Computed values

Compound & Case & Method & Remark & Result \\
\hline
intermediate in the aqueous cleavage of the P-O bond of PO(OH)2-OSi(OH)3 (a cluster model of phosphosilicate glass) by HF & 3 further explicit waters, etchant at 1 mol/L, associative path; at this point: adduct & ωB97M-V/SMD//B3LYP-D4 & - & Wiberg bond order (WBO) of the phosphorus–oxygen bond to the leaving group 0.63; IAO atomic charge at the P centre 2.28 e; IAO partial charge of the leaving oxygen atom -1.01 e; Wiberg index of the P–F bond just formed 0.49 \\
a-SiC:H (42 at.% H, Si40C44H60) & reaction Si-CH3 + NH3 → Si-NH2 + CH4 of one molecule with one Si-CH3 bond, at a representative 1.88 Å Si–C bond, with the attacked Si coordinated by 4 C, and the leaving C by 3 H and 1 Si at 106°, 108° and 120° to that bond & transition-state theory on r2SCAN+rVV10 & not checked against measurements; the glass is a bond-switching model; no tunnelling or back reaction & log₁₀ A (pre-exponential factor A in s⁻¹, with zero-point correction, 25 °C) 14.5; base-10 logarithm of the unimolecular rate constant in s⁻¹ for reaction of the pre-reactive complex at 400 °C -5.7; log₁₀ of the pseudo-first-order rate constant per bond in s⁻¹, in equilibrium with gas at 1 bar and 400 °C -13.7; log₁₀ A (pre-exponential factor A in s⁻¹, with zero-point correction, 400 °C) 13.4; base-10 logarithm of the unimolecular rate constant in s⁻¹ for reaction of the pre-reactive complex at 900 °C 2.1; log₁₀ of the pseudo-first-order rate constant per bond in s⁻¹, in equilibrium with gas at 1 bar and 900 °C -5.5 \\